1. gas-phase reaction YCp2Cl → YCp2 + Cl: PBE0-D3(BJ) d_reactant(Y-Cl), leaving ligand 2.498 Å, total bond order to the leaving ligand (Wiberg-Mayer analysis) 0.84, relaxed force constant of the cleaved bond, before cleavage 153 N/m, q_Bader(leaving ligand) in the reactant -0.77 e, unrelaxed electronic dissociation energy 537 kJ/mol
2. gas-phase reaction YCl → Y + Cl: PBE0-D3(BJ) d_reactant(Y-Cl), leaving ligand 2.382 Å, total bond order to the leaving ligand (Wiberg-Mayer analysis) 1.13, relaxed force constant of the cleaved bond, before cleavage 207 N/m, q_Bader(leaving ligand) in the reactant -0.73 e, unrelaxed electronic dissociation energy 509 kJ/mol